Simulation summary

interstitial O in amorphous In-Ga-Zn oxide (In:Ga:Zn = 5:1:3), at a site where it rests at charge 0 as a peroxide ion, with O bonded to In at 2.15 Å, In at 2.15 Å, Ga at 2.33 Å, and O bonded to Ga at 1.91 Å, In at 2.51 Å
functional: HSE
remark: a learned potential made the glass; not checked against measurements, and a related check on crystals missed; one site in one model
(0/2-) CTL above the VBM: 1.53 eV

β-Si3N4, Rh at an interstitial site, net magnetization 2 μB (q = +1), 1 μB (q = 0)
functional: DD-r2SCAN
(+/0) CTL above the VBM: 3.89 eV
(+/0) CTL below the CBM: 3.06 eV

C on S's site beside C on S's site in the same plane in free-standing monolayer 2H-MoS2
functional: dielectric-dependent range-separated hybrid r2SCAN
remark: such values missed their lab check
(+/0) CTL above the VBM: 0.15 eV
(+/0) CTL below the CBM: 2.60 eV
vacuum-referenced (+1/0) charge transition level: -6.51 eV
(0/-) CTL above the VBM: 1.69 eV
(0/-) CTL below the CBM: 1.06 eV
vacuum-referenced (0/-1) charge transition level: -4.97 eV

Co substituting for Se in free-standing monolayer 2H-WSe2
functional: dielectric-dependent range-separated hybrid r2SCAN
remark: such values missed their lab check
(+/0) CTL above the VBM: 0.77 eV
(+/0) CTL below the CBM: 1.81 eV
vacuum-referenced (+1/0) charge transition level: -5.00 eV
(0/-) CTL above the VBM: 1.98 eV
(0/-) CTL below the CBM: 0.59 eV
vacuum-referenced (0/-1) charge transition level: -3.78 eV

wurtzite AlN in No. 186, B at the N position
functional: DD-RSH-CAM
(-/2-) CTL above the VBM: 4.24 eV
(-/2-) CTL below the CBM: 2.16 eV

B-Ta2O5 in C2/c, Mn on Ta's site
functional: r2SCAN with HSE06 band edges
remark: less sure for a partly filled d or f shell; the host's gap is unsure; this method missed its lab check
(+/0) CTL above the VBM: 0.82 eV
(+/0) CTL below the CBM: 3.92 eV
(0/-) CTL above the VBM: 1.22 eV
(0/-) CTL below the CBM: 3.52 eV
(-/2-) CTL above the VBM: 2.89 eV
(-/2-) CTL below the CBM: 1.85 eV

O on As's site in free-standing monolayer arsenene (buckled honeycomb)
functional: HSE
remark: such values missed their lab check
(0/-) CTL above the VBM: 1.77 eV
(0/-) CTL below the CBM: 0.50 eV
vacuum-referenced (0/-1) charge transition level: -4.09 eV

an extra Sc atom in amorphous Si3N4, mean over cells' lowest sites
functional: r2SCAN+rVV10 on r2SCAN geometries
remark: not checked against measurements; a learned potential made the glass; the guest binds to a flaw of the glass in some cells; charge or spin leaves the guest in some cells
(+/0) CTL above the VBM: 2.24 eV

monoclinic ZrO2 in P21/c, Co on Zr's site
functional: DD-RSH-CAM
remark: less sure for a partly filled d or f shell; this method missed its lab check
(2+/0) CTL above the VBM: 1.47 eV
(2+/0) CTL below the CBM: 4.82 eV
(0/-) CTL above the VBM: 1.83 eV
(0/-) CTL below the CBM: 4.46 eV
(-/2-) CTL above the VBM: 2.68 eV
(-/2-) CTL below the CBM: 3.61 eV

CuAu-I GaAlAs2, Si at the Al position, chemically ordered alloy
functional: HSE06 + a hydrogenic model with r2SCAN's band mass
remark: not converged with the cell's size; this method missed its lab check
(+/0) CTL above the VBM: 1.83 eV
(+/0) CTL below the CBM: 0.02 eV

beta-Ga2O3 in C2/m, Ti on Ga's site, in its lowest form at each charge
functional: DD-r2SCAN
remark: not checked against measurements
(+/0) CTL above the VBM: 4.06 eV
pressure dependence of the (+1/0) level above EV, d(ET − EV)/dP: 15 meV/GPa
pressure coefficient of EC − ε(+1/0): 29 meV/GPa

Se divacancy (both sites in one atomic plane) in a puckered SnSe monolayer in vacuum
functional: r2SCAN+rVV10
remark: such values missed their lab check
(+/0) CTL above the VBM: 0.36 eV
(+/0) CTL below the CBM: 1.03 eV
vacuum-referenced (+1/0) charge transition level: -4.29 eV

an extra Bi atom in organosilicate glass (SiCOH) with one methyl group to each Si, mean over cells' lowest sites
functional: DD-PBE0 on r2SCAN geometries
remark: not checked against measurements; the glass is a bond-switching model
(2+/+) CTL above the VBM: 2.69 eV
(+/0) CTL above the VBM: 4.38 eV
(0/-) CTL above the VBM: 6.95 eV

diamond-cubic Ge in Fd-3m, vacancy of Ge next to interstitial H, net spin 1 μB at charge -2 and 0 μB at charge -3
functional: HISS
remark: this method missed its lab check
(2-/3-) CTL above the VBM: 0.81 eV
(2-/3-) CTL below the CBM: 0.25 eV

O at an interstitial site in amorphous In-Ga-Zn oxide (In:Ga:Zn = 2:1:2 at. ratio), at a site where it rests at charge 0 as a peroxide ion, with O bonded to Zn at 2.10 Å, In at 2.20 Å, In at 2.21 Å, and O bonded to In at 2.28 Å, In at 2.41 Å, In at 2.51 Å
functional: HSE
remark: a learned potential made the glass; not checked against measurements, and a related check on crystals missed; one site in one model
(0/2-) CTL above the VBM: 1.51 eV

hexagonal GaN, Sn–vacancy defect pair (Sn(Ga)–V(N)), net magnetization 1 μB (q = +1), 0 μB (q = 0)
functional: r²SCAN
remark: this method missed its lab check
(+/0) CTL above the VBM: 2.01 eV
(+/0) CTL below the CBM: 0.35 eV

In4AsP3 in No. 215, C at an interstitial site, chemically ordered alloy
functional: HSE
remark: a charge may not be stable; a lower state may be missing; this method missed its lab check
(2+/+) CTL above the VBM: 0.26 eV
(2+/+) CTL below the CBM: 0.88 eV

c-Si, Ga–Ga defect pair (Ga(Si)–Ga(Si)), lowest-energy configuration for each charge state
functional: DD-r2SCAN
(0/-) CTL above the VBM: 0.44 eV
pressure dependence of the (0/-1) level above EV, d(ET − EV)/dP: -14 meV/GPa
pressure coefficient of EC − ε(0/-1): -3 meV/GPa

an adatom of Cu on free-standing monolayer 1T-HfS2
functional: r2SCAN+rVV10 + SOC
remark: a shallow level, mostly set by the cell's size; depends on the cell's size; such values missed their lab check
(+/0) CTL above the VBM: 1.31 eV
(+/0) CTL below the CBM: 0.25 eV
vacuum-referenced (+1/0) charge transition level: -5.33 eV

zinc-blende GaAs in F-43m, vacancy of As, net spin 0 μB at charge +1 and 1 μB at charge 0
functional: r²SCAN
remark: one charge is never the lowest (negative U); this method missed its lab check
(+/0) CTL above the VBM: 0.64 eV
(+/0) CTL below the CBM: 0.31 eV

Au on S's site in free-standing monolayer 1T-SnS2
functional: rev-vdW-DF2
remark: a carrier spreads over the cell; such values missed their lab check
(+/0) CTL above the VBM: 1.14 eV
(+/0) CTL below the CBM: 0.35 eV
vacuum-referenced (+1/0) charge transition level: -5.81 eV

yttrium aluminum garnet (Y3Al5O12), Mo at the Al position, Wyckoff 16a site, 6-fold coordinated by O, mean neighbour distance 1.92 Å
functional: HSE
remark: less sure for a partly filled d or f shell; the host's gap may be too narrow
(3+/2+) CTL above the VBM: 1.51 eV
(3+/2+) CTL below the CBM: 4.78 eV
(2+/+) CTL above the VBM: 2.47 eV
(2+/+) CTL below the CBM: 3.83 eV
(+/0) CTL above the VBM: 3.51 eV
(+/0) CTL below the CBM: 2.78 eV

cubic Sc2O3 in Ia-3, F on O's site next to a vacancy of O, in its lowest form at each charge
functional: r²SCAN
remark: its two charges lie on unlike sites or axes; one charge would lose its carrier to a band; not checked against measurements
(0/-) CTL above the VBM: 4.60 eV
pressure dependence of the (0/-1) level above EV, d(ET − EV)/dP: 19 meV/GPa
pressure coefficient of EC − ε(0/-1): -11 meV/GPa

CO on Se's site in free-standing monolayer InSe
functional: dielectric-dependent range-separated hybrid r2SCAN
remark: the defect holds the carrier little better than the perfect sheet does; a charge is only barely stable; such values missed their lab check
(2+/+) CTL above the VBM: 0.29 eV
(2+/+) CTL below the CBM: 2.88 eV
vacuum-referenced (+2/+1) charge transition level: -6.65 eV

cristobalite-like GeSe2 in I-42d, Al on Ge's site
functional: r2SCAN+rVV10 with HSE06 band edges + a polaron self-interaction correction
remark: may be too deep; this method missed its lab check
(0/-) CTL above the VBM: 0.39 eV
(0/-) CTL below the CBM: 1.99 eV

zinc-blende SiGe in No. 216, Se at the Si position, ordered alloy, ground-state structure in each charge state
functional: r²SCAN
remark: not checked against measurements
(+/0) CTL above the VBM: 0.48 eV
pressure dependence of the (+1/0) level above EV, d(ET − EV)/dP: -2 meV/GPa
pressure coefficient of EC − ε(+1/0): -15 meV/GPa

Zn2SnO4 in P4122, Ag on Sn's site
functional: DD-RSH-CAM
remark: less sure for a partly filled d or f shell; a charge may not be stable; the host's gap may be too wide
(2-/3-) CTL above the VBM: 4.71 eV
(2-/3-) CTL below the CBM: 0.07 eV

cubic BN, Cl at the N position
functional: HSE
remark: the host's gap may be too narrow
(2+/+) CTL above the VBM: 4.51 eV
(2+/+) CTL below the CBM: 1.28 eV
(+/0) CTL above the VBM: 5.06 eV
(+/0) CTL below the CBM: 0.73 eV

ScAl7N8 in No. 8, Fe at the Al position, chemically ordered alloy, 2a site, 4 N neighbors, mean bond length 1.91 Å
functional: r2SCAN with HSE06 band edges
remark: less sure for a partly filled d or f shell; the host's gap may be too narrow; this method missed its lab check
(-/2-) CTL above the VBM: 5.03 eV
(-/2-) CTL below the CBM: 0.31 eV

monoclinic HfO2 in P21/c, Ti on Hf's site next to interstitial O, in its lowest form at each charge
functional: r²SCAN
remark: not checked against measurements
(0/2-) CTL above the VBM: 1.56 eV
pressure dependence of the (0/-2) level above EV, d(ET − EV)/dP: 3 meV/GPa
pressure coefficient of EC − ε(0/-2): 2 meV/GPa

Ta3N5 in No. 63, Ti at an interstitial site
functional: HSE
remark: a lower state may be missing; less sure for a partly filled d or f shell; this method missed its lab check
(4+/3+) CTL above the VBM: 1.37 eV
(4+/3+) CTL below the CBM: 0.90 eV
(3+/2+) CTL above the VBM: 1.71 eV
(3+/2+) CTL below the CBM: 0.56 eV

one Cu interstitial in FSG (SiOF) with 7% F, averaged over the lowest-energy site in each cell
functional: HSE06 on r2SCAN geometries
remark: not checked against measurements; the glass is a bond-switching model
(2+/+) CTL above the VBM: 0.95 eV
(+/-) CTL above the VBM: 5.56 eV